{"formula": "nickel monoaluminide", "sg": "Pm-3m", "case": "Co diffusion via vacancies, replacing nickel, with a nickel-site vacancy as its partner", "xc": "PBEsol on r2SCAN geometries", "magnetic moment of Co (in the lowest state) [μB]": 0.0}